DFT results

a free-standing (010) film of 12 cation layers cut from monoclinic (P21/c) ZrO2 (bare) was studied in r2SCAN+rVV10 (remark: not checked against measurements), where its surface energy (mean of both faces) equals 1.62 J/m², its energy relative to the bulk monoclinic (P21/c) phase equals 226.4 meV per cation and its magnitude of the difference between its faces' vacuum levels equals 0.00 eV.